At the DFT (r2SCAN) level, Ba5AuIn4 in P4/mmm, tetragonal shows a Ba 5d PDOS at EF (states/eV/Ba atom) of 0.57, an Au 5d PDOS at EF (states/eV/Au atom) of 0.034, an In 5s PDOS at EF (states/eV/In atom) of 0.041 and an In 5p PDOS at EF (states/eV/In atom) of 0.73.

According to r2SCAN+U, TiVO3 in R-3, rhombohedral has an electron occupation of the 3d subshell per titanium atom of 2.0, a normalized first moment of the occupied Ti 3d projected density of states about the VBM of -5.58 eV, an electron occupation of the 3d subshell per vanadium atom of 3.4, a normalized first moment of the occupied V 3d projected density of states about the VBM of -1.43 eV, an electron occupation of the 2p subshell per oxygen atom of 5.0 and a normalized first moment of the occupied O 2p projected density of states about the VBM of -5.27 eV.

According to r2SCAN+rVV10, Ba3MoN3 in P63/m, hexagonal has an electron occupation of the 5p subshell per barium atom of 6.0, an EF-referenced center of mass of the occupied Ba 5p partial DOS of -13.91 eV, an electron occupation of the 4d subshell per molybdenum atom of 4.3, an EF-referenced center of mass of the occupied Mo 4d partial DOS of -3.95 eV, an electron occupation of the 2p subshell per nitrogen atom of 4.3 and an EF-referenced center of mass of the occupied N 2p partial DOS of -3.54 eV.

At the r2SCAN+rVV10 shifted to the HSE06 gap level, C10H16N10S2Zn in C2/c shows a refractive index in the long-wavelength limit of 1.68, a clamped-ion dielectric permittivity ε(∞) of 2.83, a refractive index at 589 nm of 1.71, a long-wavelength refractive-index anisotropy of 0.280, a birefringence at 589 nm of 0.310 and an Abbe number of 33.

At the r2SCAN+rVV10 level, GeAsSe in C2/m shows an unsigned quadrupole coupling constant (QCC) of As of 88.0 MHz, a highest nuclear quadrupole resonance frequency of arsenic of 45.5 MHz, a Vzz(Se) of -42.1 ×10²¹ V/m² and an EFG asymmetry (Se) of 0.36.

According to DFT (r2SCAN), Sc5Zr4Ag in P4/mmm, tetragonal has a μ0M of 0.006 T and a spin polarization of the density of states at the Fermi level of 12 %.

According to DFT (r2SCAN), La6Cu5Ga in Cmmm, orthorhombic has an average volume of lanthanum atoms by Bader partitioning of 24.2 Å3, an average volume of copper atoms by Bader partitioning of 24.6 Å3 and an average volume of gallium atoms by Bader partitioning of 27.6 Å3.

At the DFT (r2SCAN) level, ScZrNiSi2 in C2/m, monoclinic shows a CIELAB lightness L* of 75, a redness (a*) of -1, a b* (CIELAB color) of 5 and a chroma (C*ab) of 6.

According to r2SCAN+rVV10, BaSr3P2Br2 in Cm, monoclinic has a formation enthalpy of -1.83 eV/atom.

At the DFT (r2SCAN) level, TlPu(AsO4)2 in C2/m shows a m* of holes at 14° from the c-axis of 2.2 m_e, a hole effective mass mh* at 14° from the (100) normal of 3.9 m_e and a hole effective mass along the b axis of 6.5 m_e.

According to DFT (r2SCAN), Mg5Sn6 in C2/m, monoclinic has a plasma energy of 6.51 eV, a root-mean-square Fermi velocity of 10.6 ×10⁵ m/s, a ρ·λ of 13.9 ×10⁻¹⁶ Ω m², a minimum plasma energy ħω_p of 2.43 eV, a plasma frequency along the direction where it is highest of 7.90 eV and a resistivity–mean free path product along the best axis of 9.98 ×10⁻¹⁶ Ω m².

At the DFT (r2SCAN) level, SrAl4O7 in Pmn21, orthorhombic shows a valence-band separation Ev1 − Ev2 of 0.00 eV.